Calculated properties

We ran PBE0@PBE on the (001) surface plane of zabuyelite (Li2CO3) (8.4 Å thick film) and found that its electron affinity is 0.44 eV.

When neutral antisite Zr on the Ti sublattice in ordered Hf0.25Zr0.5Ti0.25Si (Pm, No. 6) (32-atom host supercell) is calculated with PBEsol, the density of states within about 0.4 eV of the Fermi level is 0.320 states/eV per atom.

We ran PBEsol on ordered CsHf0.5Ti0.5Br3 (P-3m1, No. 164) and found that its density is 5.258 g/cm³, its mean distance to the nearest neighbour is 2.887 Å, its lattice constant a is 7.828 Å, its lattice constant c is 5.783 Å, its mean distance from Ti to its 8 nearest neighbours is 2.744 Å and its mean distance from Hf to its 8 nearest neighbours is 2.744 Å.

We ran PBEsol on W2CoNi(110) (Pmmm, No. 47) (8.6 Å thick film) and found that its density of states within about 0.2 eV of the Fermi level is 0.985 states/eV per atom.